First-principles data

| Crystal | Case | Theory | Remark | Mean bond distance of the stretching bonds [Å] | Longitudinal Cartesian force constant between the bonded atoms [eV/Å²] | Contribution of the assigned motion to the band [%] |
|---|---|---|---|---|---|---|
| amorphous SiO2 with 4.1 OH per nm² | band of the symmetric N-C stretch of CH3 bonded to N (2 modes per cell) at the reacting site before the step O-H* + O-Hf(C5H5)(NMe2)2* → (O)2Hf(C5H5)(NMe2)* + HNMe2 (earlier: HfCp(NMe2)3 binds at O-H and loses NMe2 as HNMe2), 1.5 nm² cell | r2SCAN+rVV10 | one small patch, and a learned potential made the glass | 1.461 | 18.9 | 67 |